Calculated properties

1. NbP₄ [C2/c], on the lattice of MoP4: HSE06 calculated band gap Eg 0.00 eV
2. SnAu₆Sb [Fm3̄m]: PBEsol calculated band gap Eg 0.00 eV
3. AuNb [P2₁/m]: HSE06 calculated band gap Eg 0.00 eV
4. Ti2GaN [R-3m], at 20 GPa: PBEsol+DMFT calculated band gap Eg 0.00 eV
5. IrCsTe₂ [R3̄m], +0.75% uniaxial strain along [0001]: LDA calculated band gap Eg 0.72 eV
6. AlZnIr₂ [P4/mmm]: HSE06 calculated band gap Eg 0.00 eV
7. Ru₃Ta₂C₂N₃ [P3m1]: HSE06 calculated band gap Eg 0.00 eV
8. Ba₃As₂ [P3̄m1]: r2SCAN calculated band gap Eg 0.58 eV
9. Hg₂Cd₃Se₅ [R3m], +1% biaxial strain in the (10-10) plane: CAM-B3LYP+SOC calculated band gap Eg 2.71 eV
10. SnHf₂STe₃Se₂ [P1]: N12-SX calculated band gap Eg 0.00 eV
11. MoZrSe₃Te [P3m1]: MN12-SX calculated band gap Eg 0.00 eV
12. LuTaN2O [Ima2]: DD-r2SCANH calculated band gap Eg 1.95 eV
13. SeO2 [Fdd2]: vdW-DF3-opt2 calculated band gap Eg 2.68 eV
14. Cu₂SrO₂ [I4₁/amd]: DD-r2SCANH+SOC calculated band gap Eg 3.57 eV; vs measured: band gap = 3.3 eV (tetragonal, direct)
15. Bi₂Al₂Ca [R3̄m]: PBEsol calculated band gap Eg 0.00 eV
16. InMg₂Y₃ [P4/mmm]: r2SCAN calculated band gap Eg 0.00 eV
17. Sn₂Co [I4/mcm]: HSEsol+SOC calculated band gap Eg 0.00 eV
18. Ni₂HfSc [Cmmm]: PBEsol calculated band gap Eg 0.00 eV
19. Si₂S₃O [C2]: evGW@r2SCAN calculated band gap Eg 5.85 eV
20. ZnHgMg₂Te₃S [Cm]: HSE06 calculated band gap Eg 1.86 eV
21. Zn₃SSe₂ [Cc]: PBEsol calculated band gap Eg 1.48 eV
22. Ti₅S₂Se₆Te₂ [P3m1], +2% biaxial strain in the (0001) plane, other dimensions held: HSE06 calculated band gap Eg 0.00 eV
23. PtMnF₆ [R3̄], +3% uniaxial strain along [11-20], other dimensions held: PBEsol+DMFT calculated band gap Eg 2.82 eV
24. LaLiNBr [R3m]: r2SCAN0 calculated band gap Eg 4.15 eV